Calculated properties

formula & space group & functional & average volume per atom [Å^3/atom] \\
\hline
GaAlO3 & R3c & PBE & 9.4 \\
CdHgZnS3 & P3m1 & Stillinger-Weber (force field) & 23.1 \\